First-principles data

compound; functional; Ir–C distance in the transition state, breaking bond [Å]; magnitude of the TS imaginary frequency with the slab atoms held fixed [1/cm]; net Bader charge of the adsorbate at the transition state [e]; zero-point energy correction to the forward activation energy [eV]
the reaction Ir(C2H4)2(Cp)* → Ir(C2H4)(Cp)* + C2H4* on Ir(100); rev-vdW-DF2; 4.07; 100; 0.03; -0.09